Calculated properties

HISS + one-dimensional multiphonon theory with HSE06 coupling gives N on the B site in h-BN (M_tot = 0 μ_B at q = +2, M_tot = 1 μ_B at q = +1) (remark: the repulsion is overstated; such values missed their lab check badly, and real capture can be far faster) a direct multiphonon hole capture cross-section at 300 K, charge state +1 of 1.2e-21 cm².